HSE06 (relaxed in HSE06) gives self-trapped holes (a peroxide at charge +2) in amorphous InGaZnO4 (cooled at 3 K/ps) (on atoms within a few Å of an O site at the top of the valence band, originally bonded to Ga at 1.82 Å, Zn at 1.89 Å, Zn at 1.90 Å) (remark: a learned potential made the glass; not checked against measurements, and a related check on crystals missed; one site in one model) a transition level below conduction band (+2/0) of 1.74 eV and a transition level above valence band (+2/0) of 1.03 eV.
DD-PBE0 gives a peroxo defect of charge +2 arising from hole self-trapping in noncrystalline In-Zn oxide (In:Zn molar ratio 2:1) (on atoms within a few Å of an O site at the top of the valence band, originally bonded to Zn at 1.90 Å, Zn at 1.91 Å, Zn at 1.98 Å, Zn at 2.11 Å) (remark: a learned potential made the glass; not checked against measurements, and a related check on crystals missed; one site in one model) a transition level below conduction band (+2/0) of 1.56 eV and a transition level above valence band (+2/0) of 1.06 eV.
r²SCAN gives N on O's site in amorphous In-Ga-Zn oxide (In:Ga:Zn = 5:1:6) (at an O site originally bonded to Zn at 2.02 Å, In at 2.14 Å, Zn at 2.24 Å, In at 2.36 Å) (remark: a learned potential made the glass; not checked against measurements, and a related check on crystals missed; a single hole may be bound too weakly; one site in one model) a transition level below conduction band (+1/0) of -0.10 eV, a transition level below conduction band (0/-1) of 0.21 eV, a transition level above valence band (+1/0) of 1.23 eV and a transition level above valence band (0/-1) of 0.92 eV.
HISS gives N on O's site in amorphous In-Ga-Zn oxide (In:Ga:Zn = 1:3:2) (at an O site originally bonded to Ga at 1.84 Å, Ga at 1.85 Å, Zn at 1.99 Å) (remark: a learned potential made the glass; not checked against measurements, and a related check on crystals missed; a single hole may be bound too weakly; one site in one model) a transition level below conduction band (+1/0) of 1.76 eV, a transition level below conduction band (0/-1) of 1.08 eV, a transition level above valence band (+1/0) of 2.00 eV and a transition level above valence band (0/-1) of 2.68 eV.